PbSnSeTe (space group Pmm2)
functional: r2SCAN meta-GGA
lattice parameter a: 4.413 Å
b: 6.323 Å
c: 8.995 Å
calculated density: 7.045 g/cm³
mean nearest-neighbour distance: 3.018 Å
average nearest-neighbor distance around Se (CN = 6): 3.106 Å

Zr5In2Sn (space group I4/mcm)
functional: r2SCAN+rVV10
average DOS within approximately ±0.4 eV of the Fermi level: 1.055 states/eV per atom

SrMgPd2Ga (space group I-4m2)
functional: r2SCAN meta-GGA
lattice parameter a: 4.253 Å
c: 11.54 Å

orthorhombic Sb2S3, Cd atom occupying a Sb lattice site (3-fold site), 1/16 substitution
functional: r2SCAN meta-GGA
remark: doubtful: it includes the strain energy of another functional's geometry
energy of substitution: 0.37 eV

W2Mo2STe7 (space group P3m1), neutral Te vacancy (site 6 of 7), 36-atom cell
functional: r2SCAN meta-GGA
total spin moment ms of the cell: 2.019 Bohr magnetons
maximum local spin moment: 0.648 Bohr magnetons

Y3PdAg2 (space group P-3m1), Li substituting for Pd, 1 in 6
functional: optPBE-vdW
average DOS within approximately ±0.4 eV of the Fermi level: 0.752 states/eV per atom

MoAl5 (space group P6322), Bi atom occupying a Mo lattice site, 1/8 substitution
functional: r2SCAN+SOC
remark: doubtful: it includes the strain energy of another functional's geometry
energy of substitution: 5.44 eV

BaPdS2, (110) film, about 11 Å thick, with Pb for the outermost Ba
functional: DFT (PBEsol)
mean nearest-neighbour distance: 2.486 Å
distance between the outermost atomic planes: 9.229 Å
nearest-neighbor distance between a substituted site and the rest of the film: 2.752 Å

TaNbW2C3 (space group R3m), neutral W vacancy (3-fold site), 28-atom host supercell, chemical potentials taken from the elemental phases
functional: r2SCAN meta-GGA
formation enthalpy: 1.91 eV

Al5GaTe6 (space group Cm)
functional: HSE06+D3(BJ)
cell volume per atom: 29.4 Å3/atom

Ag5Cu4 (space group Fmm2)
functional: DFT (PBEsol)
average DOS within approximately ±0.2 eV of the Fermi level: 0.267 states/eV per atom
VRH shear modulus G: 38.03 GPa
E_VRH: 104.3 GPa
Poisson's ratio (Voigt–Reuss–Hill average): 0.371
longitudinal wave velocity of the polycrystalline aggregate: 4.263 km/s
speed of sound (shear waves, polycrystal): 1.932 km/s

Sn3Ge2SiN8 (space group R3m)
functional: r2SCAN meta-GGA
lattice parameter a: 6.056 Å
c: 14.80 Å